According to CCSD(T)//ωB97X-D3(BJ), the gas-phase dissociative ionization e⁻ + Ph → C6H4⁺ (SMILES c1ccccc#1) + H + 2 e⁻ (parent molecule: phenyl radical) (remark: not checked against measurements) has an Eth (thermochemical, 0 K) of 12.99 eV.
At the DFT-HSE06 level, monoclinic (P21/c) ZrO2 with Y on 3.12% of the cation sites and V on 3.12% of the cation sites (stress-free, one quasi-random Zr30YVO64 cell) (remark: not checked against measurements) shows a theoretical bandgap energy (counting any defect levels) of 3.45 eV.
According to r²SCAN+rVV10, the reaction H(g) → H(surface) on H/a-InGaZnO₄ (6.9 atoms nm⁻² adsorbed on the clean surface) (1.16 nm² cell) (remark: not checked against measurements; a rebuilt layer, which a real surface needn't reach; one patch of a glass that a learned potential made) has a cumulative average reaction energy up to this coverage, starting from zero of -2.86 eV.
At the HSE06 on r²SCAN geometries level, an O atom (bonded to 2 In and 2 Zn; 2.84 Å from the defect) at an O vacancy holding one H (charge +1; as H on metal; the missing O was bonded to 3 In and 1 Zn; nearest metals Zn at 1.7 Å, In at 2.2 Å, In at 2.5 Å, In at 2.6 Å and In at 3.4 Å) in amorphous In-Ga-Zn oxide (In:Ga:Zn = 3:1:2) (remark: such values missed their lab check; a learned potential made the glass; includes a lasting rearrangement of the glass; the sign means little, as η is near 1) shows a C_Q (e²qQ/h) of ¹⁷O of 1.49 MHz.